| Crystal | System | Functional | Remark | Activation barrier with respect to the separately adsorbed reactants [eV] |
|---|---|---|---|---|
| Al(CH3)3(a) + RhCl(CO)2(a) → Al(CH3)3Cl(a) + Rh(CO)2(a) on a Rh(111) surface | - | RPBE//rev-vdW-DF2 | only an estimate, as no saddle converged | 0.95 |
| the reaction CH3CH2C(O)CHCHCHCH* + O* → CH3CH2C(O)CCHCHCH* + OH* on Co(0001) | - | RPBE//rev-vdW-DF2 | - | 1.30 |
| the reaction Ni(acac)* + H* → Ni* + Hacac* on Si-terminated NiSi2(111) | Hacac: acetylacetone (enol), acac: acetylacetonate | optB88-vdW//rev-vdW-DF2 | the same calculation in rev-vdW-DF2 missed its lab check; the barrier may be far too high, as the path may not begin at the reactant's lowest pose; only an estimate, as no saddle converged | 1.67 |
| the reaction CH3C(C)O* + O* → CH2C(C)O* + OH* on Mo(110) | - | RPBE//rev-vdW-DF2 | - | 1.64 |
| surface reaction Ta(NH2)F4(ads) + H(ads) → Ta(NH2)F3(ads) + HF(ads) on N-terminated ε-TaN(10-11) | - | r2SCAN+rVV10//rev-vdW-DF2 | the same calculation in rev-vdW-DF2 missed its lab check; a reactant or product has no intact minimum | 2.54 |
| reaction Ru(tmm)(CO)3* + O* → Ru(CH2C(CH)CH2)(CO)3* + OH* on Ru(10-15) | tmm: trimethylenemethane | rev-vdW-DF2 | this method missed its lab check; a lower path, on which other bonds change too, may exist; only an estimate, as no saddle converged | 1.63 |
| the reaction NH3* + Br* → NH2* + HBr* on Si-terminated TaSi2(10-12) | - | r2SCAN+rVV10//rev-vdW-DF2 | the same calculation in rev-vdW-DF2 missed its lab check | 1.50 |
| HCl* + O* → OH* + Cl* on the mixed aluminum–scandium-terminated (111) surface of Al3Sc | - | RPBE//rev-vdW-DF2 | - | 0.16 |
| CH* + O* → OH* + C* on the Ir(111) surface | - | optB88-vdW//rev-vdW-DF2 | the same calculation in rev-vdW-DF2 missed its lab check | 1.97 |
| the reaction Ni(C2H5)Cl* + H* → NiCl* + C2H6* on Ni(111) | - | r2SCAN+rVV10//rev-vdW-DF2 | the same calculation in rev-vdW-DF2 missed its lab check; the saddle is only one stage's, and another may be higher; DFT didn't follow the whole path | 0.56 |
| surface step Hf(NH2)I* + H* → Hf(NH2)* + HI* on the Hf/N-terminated (100) face of HfN | - | RPBE//rev-vdW-DF2 | the program warned about an electronic state; close to its periodic image, so may depend on the cell's size; freeing the products takes more than this barrier; probably too high; only an estimate, as no saddle converged; a reactant or product has no intact minimum | 2.86 |
| the reaction MoF6* + H* → MoF5* + HF* on Si-terminated tetragonal MoSi2(112) | - | optB88-vdW//rev-vdW-DF2 | the same calculation in rev-vdW-DF2 missed its lab check; a much lower path may exist; only an estimate, as no saddle converged; further bonds break past the saddle | 2.33 |